W (single atom) / free-standing 1L h-BN with tetravacancy (1 N + 3 adjacent atoms missing), where it lands, in a periodic sheet of 68 atoms
functional: HSE06+rVV10 on r2SCAN+rVV10 geometries
highest occupied eigenvalue aligned to the electrostatic vacuum potential on the atom's side: -6.23 eV
lowest unoccupied level relative to vacuum on the atom side: -5.11 eV

one Rh atom adsorbed on 4% biaxially tensile-strained free-standing pristine monolayer h-BN, where it lands, in a periodic sheet of 72 atoms
functional: r2SCAN+rVV10
highest occupied eigenvalue aligned to the electrostatic vacuum potential on the atom's side: -4.37 eV
lowest unoccupied level relative to vacuum on the atom side: -3.20 eV

one molybdenum atom on an unsupported 1H-MoS2 monolayer with two neighbouring columns of sulfur removed, where it lands, in a periodic sheet of 77 atoms
functional: r2SCAN+rVV10
highest occupied eigenvalue aligned to the electrostatic vacuum potential on the atom's side: -5.48 eV
lowest unoccupied level relative to vacuum on the atom side: -4.91 eV

Ni adatom on free-standing 1H-MoSe2 monolayer with a MoSe_6 vacancy, one Mo removed with all six nearest Se, where it lands, in a periodic sheet of 74 atoms
functional: r2SCAN+rVV10
highest occupied eigenvalue aligned to the electrostatic vacuum potential on the atom's side: -5.28 eV
lowest unoccupied level relative to vacuum on the atom side: -4.93 eV

one Ru atom on free-standing pristine monolayer 1T-HfS2, where it lands, in a periodic sheet of 48 atoms
functional: r2SCAN+rVV10
highest occupied eigenvalue aligned to the electrostatic vacuum potential on the atom's side: -6.06 eV
lowest unoccupied level relative to vacuum on the atom side: -4.76 eV

one Ni atom on free-standing monolayer GaS with one S vacancy in the upper face, where it lands from above, in a periodic sheet of 63 atoms
functional: r2SCAN+rVV10
highest occupied eigenvalue aligned to the electrostatic vacuum potential on the atom's side: -6.22 eV
lowest unoccupied level relative to vacuum on the atom side: -3.91 eV

single V atom on S-deficient freestanding monolayer 1H-MoS2, two neighbouring S atoms removed from the top surface, where it lands from above, in a periodic sheet of 79 atoms
functional: r2SCAN+rVV10
highest occupied eigenvalue aligned to the electrostatic vacuum potential on the atom's side: -5.57 eV
lowest unoccupied level relative to vacuum on the atom side: -4.68 eV

one chromium atom on a suspended hexagonal BN single layer with one boron monovacancy, where it lands, in a periodic sheet of 71 atoms
functional: r2SCAN+rVV10
highest occupied eigenvalue aligned to the electrostatic vacuum potential on the atom's side: -5.04 eV
lowest unoccupied level relative to vacuum on the atom side: -2.24 eV

one Rh atom on free-standing monolayer 1H-MoS2 with one S vacancy in the upper face, at 6% biaxial tension, where it lands from above, in a periodic sheet of 80 atoms
functional: r2SCAN+rVV10
highest occupied eigenvalue aligned to the electrostatic vacuum potential on the atom's side: -5.70 eV
lowest unoccupied level relative to vacuum on the atom side: -5.25 eV

one Cs atom on free-standing monolayer h-BN with a six-atom hole (one ring) whose 6 rim atoms each carry one H, where it lands, in a periodic sheet of 72 atoms
functional: HSE06+rVV10 on r2SCAN+rVV10 geometries
highest occupied eigenvalue aligned to the electrostatic vacuum potential on the atom's side: -2.32 eV
lowest unoccupied level relative to vacuum on the atom side: -1.74 eV

one Na atom on free-standing pristine monolayer h-BN, at 4% biaxial tension, where it lands, in a periodic sheet of 72 atoms
functional: r2SCAN+rVV10
highest occupied eigenvalue aligned to the electrostatic vacuum potential on the atom's side: -3.09 eV
lowest unoccupied level relative to vacuum on the atom side: -1.90 eV

one In atom on suspended single-layer 1H-MoTe2 with two vertically aligned Te vacancies, one per face, where it lands, in a periodic sheet of 61 atoms
functional: r2SCAN+rVV10
highest occupied eigenvalue aligned to the electrostatic vacuum potential on the atom's side: -4.68 eV
lowest unoccupied level relative to vacuum on the atom side: -4.12 eV

Pd adatom on freestanding 1H-MoS2 (monolayer) with one Mo atom substituted by Re, where it lands, in a periodic sheet of 81 atoms
functional: r2SCAN+rVV10
remark: the spin state depends on the k-mesh
highest occupied eigenvalue aligned to the electrostatic vacuum potential on the atom's side: -4.41 eV
lowest unoccupied level relative to vacuum on the atom side: -4.23 eV

one aluminum atom on an unsupported 1H-MoSe2 monolayer with two neighbouring columns of selenium removed, where it lands, in a periodic sheet of 77 atoms
functional: HSE06+rVV10 on r2SCAN+rVV10 geometries
highest occupied eigenvalue aligned to the electrostatic vacuum potential on the atom's side: -5.50 eV
lowest unoccupied level relative to vacuum on the atom side: -4.54 eV

W adatom on a free-standing 1T-PtS2 monolayer containing a single top-layer S vacancy, where it lands from above, in a periodic sheet of 47 atoms
functional: HSE06+rVV10 on r2SCAN+rVV10 geometries
highest occupied eigenvalue aligned to the electrostatic vacuum potential on the atom's side: -6.31 eV
lowest unoccupied level relative to vacuum on the atom side: -4.68 eV

one Ta atom on an ideal, vacancy-free GaSe ML membrane (freestanding), where it lands, in a periodic sheet of 64 atoms
functional: r2SCAN+rVV10
highest occupied eigenvalue aligned to the electrostatic vacuum potential on the atom's side: -4.01 eV
lowest unoccupied level relative to vacuum on the atom side: -3.56 eV

lone Sr atom on a substrate-free pristine 1T-SnS2 single layer, where it lands, in a periodic sheet of 48 atoms
functional: HSE06+rVV10 on r2SCAN+rVV10 geometries
highest occupied eigenvalue aligned to the electrostatic vacuum potential on the atom's side: -4.94 eV
lowest unoccupied level relative to vacuum on the atom side: -3.79 eV

Cu single atom + 21.8° 5/7 tilt GB (N-N bonds) in free-standing h-BN monolayer, where it lands from above, in a periodic sheet of 96 atoms
functional: HSE06+rVV10 on r2SCAN+rVV10 geometries
remark: the cell has a second, opposite boundary
highest occupied eigenvalue aligned to the electrostatic vacuum potential on the atom's side: -4.13 eV
lowest unoccupied level relative to vacuum on the atom side: -2.28 eV

one Pb atom on free-standing monolayer 1H-MoS2 with one S vacancy in the upper face, where it lands from above, in a periodic sheet of 80 atoms
functional: HSE06+rVV10 on r2SCAN+rVV10 geometries
highest occupied eigenvalue aligned to the electrostatic vacuum potential on the atom's side: -5.80 eV
lowest unoccupied level relative to vacuum on the atom side: -4.65 eV

lone Nb atom on a substrate-free pristine 1T-PtSe2 single layer, where it lands, in a periodic sheet of 48 atoms
functional: r2SCAN+rVV10
highest occupied eigenvalue aligned to the electrostatic vacuum potential on the atom's side: -4.98 eV
lowest unoccupied level relative to vacuum on the atom side: -4.72 eV

free-standing h-BN monolayer with one six-membered ring removed, plus one Zn adatom, where it lands, in a periodic sheet of 66 atoms
functional: r2SCAN+rVV10
highest occupied eigenvalue aligned to the electrostatic vacuum potential on the atom's side: -4.51 eV
lowest unoccupied level relative to vacuum on the atom side: -3.24 eV

one Sb atom on a free-standing 1H-MoSe2 sheet with a MoSe3 vacancy complex cut from the top side, three Se neighbours of the missing Mo being absent, where it lands from above, in a periodic sheet of 77 atoms
functional: HSE06+rVV10 on r2SCAN+rVV10 geometries
highest occupied eigenvalue aligned to the electrostatic vacuum potential on the atom's side: -5.52 eV
lowest unoccupied level relative to vacuum on the atom side: -4.59 eV

one potassium atom on an unsupported 1H-WSe2 monolayer with two neighbouring columns of selenium removed, where it lands, in a periodic sheet of 77 atoms
functional: r2SCAN+rVV10
highest occupied eigenvalue aligned to the electrostatic vacuum potential on the atom's side: -4.37 eV
lowest unoccupied level relative to vacuum on the atom side: -3.90 eV

Mg adatom on a free-standing 1H-WSe2 monolayer containing a single top-layer Se vacancy, where it lands from above, in a periodic sheet of 80 atoms
functional: HSE06+rVV10 on r2SCAN+rVV10 geometries
highest occupied eigenvalue aligned to the electrostatic vacuum potential on the atom's side: -4.96 eV
lowest unoccupied level relative to vacuum on the atom side: -3.69 eV